Computed values

formula; functional; remark; result
Mo0.5W0.5Te2/ZrS2 van der Waals heterostructure; r²SCAN+rVV10 with HSE06 band edges; "unreliable, as it has next to no gap; this method failed a lab check: barrier for holes"; Ev(ZrS2) - Ev(Mo0.5W0.5Te2) -1.87 eV
Pb (111) in contact with WC-terminated W2C (110); r²SCAN+rVV10; -; "work of separation (WoS) 1.73 J/m^2; work of adhesion Wad (at most 2γ_metal) 0.931 J/m^2; angle of contact 0 °; equilibrium interfacial distance d0 2.08 Å"
Fm-3m CsH (110) with a F-43m CdSe (110) overlayer, lattice match 3; r²SCAN+rVV10; -; "work of interfacial separation 1.03 J/m^2; closest atomic contact across the interface 1.83 Å; interface dipole barrier 3.09 eV"
ML PtS2 on a NiSi2 (110) electrode; r²SCAN+rVV10; -; "work of separation without relaxation 0.513 J/m^2; monolayer–substrate separation 2.60 Å; contact work function 4.82 eV; vacuum level shift on adding the 2D layer 0.343 eV"
Pnma NdScO3 (001) with a Fm-3m Au (110) overlayer; r²SCAN+rVV10; this method failed a lab check: work of separation; work of interfacial separation 1.15 J/m^2
amorphous SiO2/HfO2 with an oxide layer of 75% Ba and 25% Te; r²SCAN; a learned potential made the glass; "change in threshold voltage -1.06 V; Δt (thickness added to the stack) 3.23 Å; formation energy per cation from the crystalline oxide -1.33 eV"
HfNBr on HfNI; r²SCAN+rVV10 with HSE06 band edges; -; Ec(HfNBr) - Ec(HfNI) -0.186 eV
Pm-3m LuPd(110) on Pnma LaYO3(100); r²SCAN+rVV10 with HSE06 band edges; this method failed a lab check: a barrier's change between two metals on one substrate; "electron injection barrier 1.73 eV; hole injection barrier 4.63 eV"
F-43m Li2AgSb (110)/P213 RuGe (110) stack; r²SCAN+rVV10 with HSE06 band edges; -; "Ev(Li2AgSb) - Ev(RuGe) 0.375 eV; Ec(Li2AgSb) - Ec(RuGe) 0.491 eV"
ZnCdSe (Zn content 62.5%)/ZnSTe (Te content 62.5%) heterojunction, strained to Zn0.625Cd0.375Se (001); HSE06 + SOC; -; "Ec(ZnS0.375Te0.625) - Ec(Zn0.625Cd0.375Se) 0.638 eV; Ev(Zn0.625Cd0.375Se) - Ev(ZnS0.375Te0.625) -0.589 eV; calculated band gap of Zn0.625Cd0.375Se 1.85 eV; calculated band gap of ZnS0.375Te0.625 1.90 eV"
P6/mmm HfB2 (0001) with a Fm-3m Al (111) overlayer, lattice match 2; r²SCAN+rVV10; -; "work of interfacial separation 3.73 J/m^2; closest atomic contact across the interface 2.71 Å; interfacial contact potential -0.682 eV"
F-43m BN (110) with a Pm-3m Sr3SnO (110) overlayer; r²SCAN+rVV10; this method failed a lab check: work of separation; work of interfacial separation 0.710 J/m^2
In0.4375Ga0.5625As/Al0.6875Ga0.3125As0.9375P0.0625 on GaAs(001); HSE06 + SOC; -; "Ec(Al0.6875Ga0.3125As0.9375P0.0625) - Ec(In0.4375Ga0.5625As) 0.598 eV; Ev(In0.4375Ga0.5625As) - Ev(Al0.6875Ga0.3125As0.9375P0.0625) 0.574 eV; calculated band gap of In0.4375Ga0.5625As 0.784 eV; calculated band gap of Al0.6875Ga0.3125As0.9375P0.0625 1.96 eV"
P3121 GaPO4 (0001)/P-3m1 CaMg2Bi2 (10-11) stack, lattice match 2; r²SCAN+rVV10 with HSE06 band edges; -; "Ev(GaPO4) - Ev(CaMg2Bi2) -5.62 eV; Ec(GaPO4) - Ec(CaMg2Bi2) 0.525 eV"
P63/mmc NbSe2(0001) on Pnma Rb2ZnCl4(001); r²SCAN+rVV10; -; "closest atomic contact across the interface 3.37 Å; interface dipole barrier 0.239 eV"
Pnma SrRuO3(010) on Ibam SiS2(010); r²SCAN+rVV10 with HSE06 band edges; this method failed a lab check: a barrier's change between two metals on one substrate; "electron injection barrier 0.484 eV; hole injection barrier 3.39 eV"